DFT results

Within PBEsol+SOC, CrHf4N4 [I4/m] is found to have a total magnetic moment per atom of 0.02 μ_B/atom. Cu2NCl [P-6m2] was studied in DFT-LDA, where its total magnetic moment per atom equals 0.00 μ_B/atom. Within vdW-DF2, In8PdCe2 [P4/mmm] (at a pressure of 4 GPa) is found to have a total magnetic moment per atom of 0.13 μ_B/atom. NiFe [Pmma] (lattice parameters set to FePd values) was studied in r2SCAN meta-GGA, where its total magnetic moment per atom equals 1.92 μ_B/atom. Experiment gives unstrained Fe0.5Ni0.5 (alloy, Fm-3m) a saturation moment per atom of 1.56 μB (single crystal, 300 K, disordered, volume magnetization). TiCo [Pm-3m] (-2% biaxial strain in the (110) plane) was studied in DFT-LDA, where its total magnetic moment per atom equals 0.00 μ_B/atom. Ga4Mn [Im-3m] (+2% biaxial (110) strain at constant perpendicular cell length) was studied in HSE06 hybrid DFT (remark: not the ground state), where its total magnetic moment per atom equals 0.20 μ_B/atom. Sn3V2S6Se4 [P3m1] (+3% uniaxial strain parallel to [11-20]) was studied in DFT-LDA, where its total magnetic moment per atom equals 0.14 μ_B/atom. V2WS4Se2 [P3m1] was studied in BEEF-vdW, where its total magnetic moment per atom equals 0.21 μ_B/atom. Within DFT-LDA, Mn2GeCl6 [P-31m] is found to have a total magnetic moment per atom of 1.11 μ_B/atom. Within HISS, Co2Nb [P63/mmc] (-0.5% uniaxial strain parallel to [0001]) is found to have a total magnetic moment per atom of 1.54 μ_B/atom. Ir4Au5Ni [P4/mmm] was studied in r2SCAN meta-GGA, where its total magnetic moment per atom equals 0.45 μ_B/atom. Ga3Co4Ge [R3] was studied in DFT-LDA, where its total magnetic moment per atom equals 0.00 μ_B/atom. Within DFT (PBEsol), Co4Fe3Si [I4/mmm] is found to have a total magnetic moment per atom of 1.71 μ_B/atom. Within r2SCAN meta-GGA, HgMnTe2 [P3m1] (remark: not the ground state) is found to have a total magnetic moment per atom of 1.25 μ_B/atom. KMn2Cl7 [Cmmm] was studied in HSE06 hybrid DFT (remark: not the ground state), where its total magnetic moment per atom equals 0.80 μ_B/atom. Within r2SCAN meta-GGA, Sn2InNi9 [P-6m2] is found to have a total magnetic moment per atom of 0.33 μ_B/atom.